Simulation summary

Q: What does r2SCAN+rVV10 give for an O atom (in ClMoO2; bonded to Mo, and to 3 Mo of the surface; one of 2 alike) of reacted MoO2Cl2 (split into ClMo (on Mo), 2 × O (on Mo) and Cl (on Mo)) on bare Mo(110) (coverage 0.89 per nm²) (remark: other products may be lower)?
A: The O–Mo bond length is 2.21 Å, the shortest O–Mo_surf bond distance is 2.08 Å, the d_max(O–Mo_surf) is 2.13 Å and the z − z(top heavy atom of the adsorbate-free surface) is 1.4 Å.

Q: What does r2SCAN+rVV10 give for an O atom (in ClMoO2; bonded to Mo; one of 2 alike) of the adsorbed product of the step Si-H* + MoO2Cl2 → Si-MoO2Cl* + HCl on Si(111) slab with every first-layer Si singly terminated by H (coverage 0.87 per nm²) (remark: the product may have lower forms)?
A: The O–Mo bond length is 1.69 Å and the z − z(top heavy atom of the adsorbate-free surface) is 2.8 Å.

Q: What does r2SCAN+rVV10 give for an O atom (bonded to Mo, and to Al of the surface; one of 2 alike) of intact adsorbed MoO2Cl2 on clean Al(111) surface (coverage 0.91 per nm²) (remark: partly dissociated, with a bond stretched by over 18%; at best metastable, as a reacted form is lower)?
A: The O–Mo bond length is 1.86 Å, the length of the O-Al bond to the substrate is 1.79 Å and the z − z(top heavy atom of the adsorbate-free surface) is 2.1 Å.

Q: What does r2SCAN+rVV10 give for an O atom (in ClMoO2; bonded to Mo) of the adsorbed product of the step MoO2Cl2 → MoO2Cl* + Cl* on pristine (101) facet of anatase TiO2 (coverage 0.86 per nm²) (remark: the product may have lower forms)?
A: The O–Mo bond length is 1.67 Å and the z − z(top heavy atom of the adsorbate-free surface) is 2.9 Å.